Calculated properties

According to RPBE//r2SCAN+rVV10, the removal of one surface atom as NH3(g) on HF/β-Si₃N₄(0001) (reconstructed, initially bare, HF coverage 4.7 nm⁻²) (1.50 nm² cell) (remark: not checked against measurements; a rebuilt layer, which a real surface needn't reach; an upper bound) has an E_removal (easiest site found, any ligands from the surface) of 4.63 eV. At the HSE06//r2SCAN+rVV10 level, the removal of one surface atom as H2O(g) on fluorinated anatase TiO₂(001) with 4.7 terminal F per nm², after adsorption of 4.7 HF per nm² (1.28 nm² cell) (remark: not checked against measurements; a rebuilt layer, which a real surface needn't reach; an upper bound) shows an E_removal (easiest site found, any ligands from the surface) of 1.08 eV. According to RPBE//r2SCAN+rVV10, the removal of one surface atom as SiCl2(g) on Cl adsorbed on clean Si(111)-2×2 (adatom and rest-atom structure), 3.9 atoms/nm² (1.53 nm² cell) (remark: not checked against measurements; an upper bound) has an E_removal (easiest site found, any ligands from the surface) of 3.47 eV.